Computed values

r2SCAN meta-GGA run on Ni₄Pd₃ [I4/mmm] finished: elastic constant C13 = 175.5 GPa, elastic constant C33 = 232.1 GPa, elastic constant C44 = 115.9 GPa, maximum site-projected spin moment = 0.892 μ_B, ν_H = 0.333, polycrystalline P-wave velocity = 5.307 km s⁻¹